Computed values

formula, space group, theory, result
LaPt₄ZnAl₂, R3̄m, DFT (r2SCAN), average Bader volume per La atom 21.4 Å3; average Bader volume per Pt atom 24.5 Å3; average Bader volume per Zn atom 9.5 Å3; average Bader volume per Al atom 6.1 Å3
La₂NiAlO₆, C2/m, r2SCAN+U, effective electron mass in the b direction 1.4 m_0; effective electron mass at 12° to the a direction 1.5 m_0; electron effective mass at 12° from the normal to the ab plane 2.5 m_0
KAuAt4O12, C2, DFT (r2SCAN), EFG V_zz (K) -2.65 ×10²¹ V/m²; asymmetry parameter of the electric field gradient at K 0.20; absolute value of eQV_zz/h at the potassium nucleus 3.87 MHz; highest zero-field quadrupole resonance frequency of the K nuclei 1.95 MHz
ordered Mg₀.₅Hg₀.₅S, P3m1, hybrid DFT (HSE06), calculated smallest valence-to-conduction band separation at the same k-point 1.73 eV; calculated E_gap with SO coupling 1.71 eV; calculated smallest same-k valence-to-conduction gap with SOC 1.71 eV
Mg₂Rh₂Ge, Immm, DFT (r2SCAN), plasma energy ħω_p 5.81 eV; rms electron group velocity at E_F 7.30 ×10⁵ m/s; electrical resistivity times electron MFP 11.3 ×10⁻¹⁶ Ω m²; min. plasma freq. 4.54 eV; maximum Drude plasma frequency 7.59 eV; ρ × λ (best axis) 7.37 ×10⁻¹⁶ Ω m²
PtAgTlH₆, P312, DFT (r2SCAN), electron effective mass m_n* (density of states) 0.55 m_0; effective DOS N_c (T = 300 K) 1e+19 per cm³; energy separation between the two lowest conduction bands 3.64 eV; effective mass (holes) 0.65 m_0; DOS effective mass m*_DOS (holes) 2.5 m_0; valence band effective density of states N_v at 300 K 9.7e+19 per cm³
Tl2CdBr2Cl2, Ama2, r2SCAN+rVV10, volume per atom 31 Å^3/atom
Rb2ZnMnCl6, Fm-3m, hybrid DFT (HSE06), calculated smallest valence-to-conduction band separation at the same k-point 3.47 eV